Q: What does PBE+D3(BJ) give for a neutral vacancy on the tungsten sublattice (V_W) (next to 6 S) in ordered W0.5Mo0.5S1.5Te0.5 (P3m1) (36-site supercell)?
A: The computed gap between filled and empty levels is 0.088 eV.

Task: estimate the LDA result for tin-site vanadium in S4 Sn1 Ti1 (P3m1) (1 of 4 replaced) (remark: doubtful: the moment doesn't fit the electron count, so bands are partly filled on this k-mesh).
Answer: computed gap between filled and empty levels 0.000 eV